{"formula": "gaseous NiCp2", "case": "name: bis(cyclopentadienyl)nickel", "xc": "ωB97M-V//ωB97X-D3(BJ)", "C 2p AO contribution to the ionized MO (vertical ionization) [%]": 73, "Ni 3d AO contribution to the ionized MO (vertical ionization) [%]": 26, "RMS radius of the vertically ionized orbital [Å]": 2.1}